{"formula": "orthorhombic BaLaCuTe2S", "sg": "No. 63", "xc": "r²SCAN + SOC", "SOC-induced valence-band spin splitting [meV]": 0.00, "k-linear spin-splitting coefficient of the valence band [eV Å]": 0.00, "energy separation of the spin-split conduction bands [meV]": 0.00, "conduction band spin splitting parameter α_c [eV Å]": 0.00}
{"formula": "orthorhombic BaCaMgSb2", "sg": "No. 36", "xc": "r²SCAN + SOC", "SOC-induced valence-band spin splitting [meV]": 26, "k-linear spin-splitting coefficient of the valence band [eV Å]": 0.50, "energy separation of the spin-split conduction bands [meV]": 0.00, "conduction band spin splitting parameter α_c [eV Å]": 0.08}
{"formula": "orthorhombic Ba2GeS4", "sg": "No. 62", "xc": "r²SCAN + SOC", "SOC-induced valence-band spin splitting [meV]": 0.00, "k-linear spin-splitting coefficient of the valence band [eV Å]": 0.00, "energy separation of the spin-split conduction bands [meV]": 0.00, "conduction band spin splitting parameter α_c [eV Å]": 0.00}
{"formula": "rhombohedral La3Zn2Sb3O14", "sg": "No. 166", "xc": "r²SCAN + SOC", "SOC-induced valence-band spin splitting [meV]": 0.00, "k-linear spin-splitting coefficient of the valence band [eV Å]": 0.00, "energy separation of the spin-split conduction bands [meV]": 0.00, "conduction band spin splitting parameter α_c [eV Å]": 0.00}
{"formula": "Li2VO2(PO4)", "sg": "Pna21", "xc": "r²SCAN + SOC", "SOC-induced valence-band spin splitting [meV]": 0.00, "energy separation of the spin-split conduction bands [meV]": 0.00}
{"formula": "orthorhombic RbTl4Br5", "sg": "No. 71", "xc": "r²SCAN + SOC", "SOC-induced valence-band spin splitting [meV]": 0.00, "k-linear spin-splitting coefficient of the valence band [eV Å]": 0.00, "energy separation of the spin-split conduction bands [meV]": 0.00, "conduction band spin splitting parameter α_c [eV Å]": 0.00}
{"formula": "LiNbFeGe", "sg": "F-43m", "xc": "r²SCAN + SOC", "SOC-induced valence-band spin splitting [meV]": 0.00, "k-linear spin-splitting coefficient of the valence band [eV Å]": 0.06, "energy separation of the spin-split conduction bands [meV]": 0.00}
{"formula": "Fr3PaS4", "sg": "Cmmm", "xc": "r²SCAN + SOC", "SOC-induced valence-band spin splitting [meV]": 0.00, "k-linear spin-splitting coefficient of the valence band [eV Å]": 0.00, "energy separation of the spin-split conduction bands [meV]": 0.00, "conduction band spin splitting parameter α_c [eV Å]": 0.00}
{"formula": "triclinic C16H10BrNO3", "sg": "No. 2", "xc": "r²SCAN + SOC", "SOC-induced valence-band spin splitting [meV]": 0.00, "k-linear spin-splitting coefficient of the valence band [eV Å]": 0.00, "energy separation of the spin-split conduction bands [meV]": 0.00, "conduction band spin splitting parameter α_c [eV Å]": 0.00}
{"formula": "FrAgPS3", "sg": "C2/m", "xc": "r²SCAN + SOC", "SOC-induced valence-band spin splitting [meV]": 0.00, "k-linear spin-splitting coefficient of the valence band [eV Å]": 0.00, "energy separation of the spin-split conduction bands [meV]": 0.00, "conduction band spin splitting parameter α_c [eV Å]": 0.00}
{"formula": "Pb5(PO4)3I", "sg": "P63/m", "xc": "r²SCAN + SOC", "SOC-induced valence-band spin splitting [meV]": 0.00, "k-linear spin-splitting coefficient of the valence band [eV Å]": 0.00, "energy separation of the spin-split conduction bands [meV]": 0.00, "conduction band spin splitting parameter α_c [eV Å]": 0.00}
{"formula": "monoclinic C7H14O6", "sg": "No. 5", "xc": "r²SCAN + SOC", "SOC-induced valence-band spin splitting [meV]": 0.00, "energy separation of the spin-split conduction bands [meV]": 0.00}
{"formula": "trigonal SrCd2F6", "sg": "No. 162", "xc": "r²SCAN + SOC", "SOC-induced valence-band spin splitting [meV]": 0.00, "k-linear spin-splitting coefficient of the valence band [eV Å]": 0.00, "energy separation of the spin-split conduction bands [meV]": 0.00, "conduction band spin splitting parameter α_c [eV Å]": 0.00}
{"formula": "monoclinic C6HOF5", "sg": "No. 14", "xc": "r²SCAN + SOC", "SOC-induced valence-band spin splitting [meV]": 0.00, "k-linear spin-splitting coefficient of the valence band [eV Å]": 0.00, "energy separation of the spin-split conduction bands [meV]": 0.00, "conduction band spin splitting parameter α_c [eV Å]": 0.00}
{"formula": "triclinic TlAuBr6", "sg": "No. 2", "xc": "r²SCAN + SOC", "SOC-induced valence-band spin splitting [meV]": 0.00, "k-linear spin-splitting coefficient of the valence band [eV Å]": 0.00, "energy separation of the spin-split conduction bands [meV]": 0.00, "conduction band spin splitting parameter α_c [eV Å]": 0.00}
{"formula": "orthorhombic FrTl3Cl4", "sg": "No. 65", "xc": "r²SCAN + SOC", "SOC-induced valence-band spin splitting [meV]": 0.00, "k-linear spin-splitting coefficient of the valence band [eV Å]": 0.00, "energy separation of the spin-split conduction bands [meV]": 0.00, "conduction band spin splitting parameter α_c [eV Å]": 0.00}
{"formula": "monoclinic Na2Cd3Si3O10", "sg": "No. 15", "xc": "r²SCAN + SOC", "SOC-induced valence-band spin splitting [meV]": 0.00, "k-linear spin-splitting coefficient of the valence band [eV Å]": 0.00, "energy separation of the spin-split conduction bands [meV]": 0.00, "conduction band spin splitting parameter α_c [eV Å]": 0.00}
{"formula": "monoclinic lead orthoarsenate", "sg": "No. 14", "xc": "r²SCAN + SOC", "SOC-induced valence-band spin splitting [meV]": 0.00, "k-linear spin-splitting coefficient of the valence band [eV Å]": 0.00, "energy separation of the spin-split conduction bands [meV]": 0.00, "conduction band spin splitting parameter α_c [eV Å]": 0.00}
{"formula": "cubic Rb2KInF6", "xc": "r²SCAN + SOC", "SOC-induced valence-band spin splitting [meV]": 0.00, "k-linear spin-splitting coefficient of the valence band [eV Å]": 0.00, "energy separation of the spin-split conduction bands [meV]": 0.00, "conduction band spin splitting parameter α_c [eV Å]": 0.00}
{"formula": "orthorhombic calcium niobium oxynitride", "sg": "No. 26", "xc": "r²SCAN + SOC", "SOC-induced valence-band spin splitting [meV]": 0.00, "energy separation of the spin-split conduction bands [meV]": 13, "conduction band spin splitting parameter α_c [eV Å]": 0.19}
{"formula": "rhombohedral Tl3MoO3F3", "sg": "No. 146", "xc": "r²SCAN + SOC", "SOC-induced valence-band spin splitting [meV]": 0.00, "energy separation of the spin-split conduction bands [meV]": 260}
{"formula": "C12H12N4S2", "sg": "P21/c", "xc": "r²SCAN + SOC", "SOC-induced valence-band spin splitting [meV]": 0.00, "k-linear spin-splitting coefficient of the valence band [eV Å]": 0.00, "energy separation of the spin-split conduction bands [meV]": 0.00, "conduction band spin splitting parameter α_c [eV Å]": 0.00}
{"formula": "tetragonal BaLa2PtO5", "sg": "No. 127", "xc": "r²SCAN + SOC", "SOC-induced valence-band spin splitting [meV]": 0.00, "k-linear spin-splitting coefficient of the valence band [eV Å]": 0.00, "energy separation of the spin-split conduction bands [meV]": 0.00, "conduction band spin splitting parameter α_c [eV Å]": 0.00}
{"formula": "monoclinic Na2Ag2CaBr6", "sg": "No. 12", "xc": "r²SCAN + SOC", "SOC-induced valence-band spin splitting [meV]": 0.00, "k-linear spin-splitting coefficient of the valence band [eV Å]": 0.00, "energy separation of the spin-split conduction bands [meV]": 0.00, "conduction band spin splitting parameter α_c [eV Å]": 0.00}
{"formula": "cubic Li6MgH8", "sg": "No. 225", "xc": "r²SCAN + SOC", "SOC-induced valence-band spin splitting [meV]": 0.00, "k-linear spin-splitting coefficient of the valence band [eV Å]": 0.00, "conduction-band split-off energy [eV]": 0.002, "energy separation of the spin-split conduction bands [meV]": 0.00, "conduction band spin splitting parameter α_c [eV Å]": 0.00}
{"formula": "La2Ag2O2TeSe", "sg": "P4mm", "xc": "r²SCAN + SOC", "SOC-induced valence-band spin splitting [meV]": 0.00, "k-linear spin-splitting coefficient of the valence band [eV Å]": 0.07, "energy separation of the spin-split conduction bands [meV]": 0.00}
{"formula": "orthorhombic C6H12Cl2GeSe2", "sg": "No. 36", "xc": "r²SCAN + SOC", "SOC-induced valence-band spin splitting [meV]": 6, "energy separation of the spin-split conduction bands [meV]": 22, "conduction band spin splitting parameter α_c [eV Å]": 0.13}
{"formula": "rhombohedral Cs2RbAu3Bi2", "sg": "No. 166", "xc": "r²SCAN + SOC", "SOC-induced valence-band spin splitting [meV]": 0.00, "k-linear spin-splitting coefficient of the valence band [eV Å]": 0.00, "energy separation of the spin-split conduction bands [meV]": 0.00, "conduction band spin splitting parameter α_c [eV Å]": 0.00}
{"formula": "monoclinic K2Pb2US6", "sg": "No. 12", "xc": "r²SCAN + SOC", "SOC-induced valence-band spin splitting [meV]": 0.00, "k-linear spin-splitting coefficient of the valence band [eV Å]": 0.00, "energy separation of the spin-split conduction bands [meV]": 0.00, "conduction band spin splitting parameter α_c [eV Å]": 0.00}
{"formula": "K2NaScCl6", "sg": "P21/c", "xc": "r²SCAN + SOC", "SOC-induced valence-band spin splitting [meV]": 0.00, "k-linear spin-splitting coefficient of the valence band [eV Å]": 0.00, "energy separation of the spin-split conduction bands [meV]": 0.00, "conduction band spin splitting parameter α_c [eV Å]": 0.00}
{"formula": "K2UAs2O9", "sg": "Pmmn", "xc": "r²SCAN + SOC", "SOC-induced valence-band spin splitting [meV]": 0.00, "k-linear spin-splitting coefficient of the valence band [eV Å]": 0.00, "energy separation of the spin-split conduction bands [meV]": 0.00, "conduction band spin splitting parameter α_c [eV Å]": 0.00}
{"formula": "monoclinic Ca2AgTaO6", "sg": "No. 11", "xc": "r²SCAN + SOC", "SOC-induced valence-band spin splitting [meV]": 0.00, "k-linear spin-splitting coefficient of the valence band [eV Å]": 0.00, "energy separation of the spin-split conduction bands [meV]": 0.00, "conduction band spin splitting parameter α_c [eV Å]": 0.00}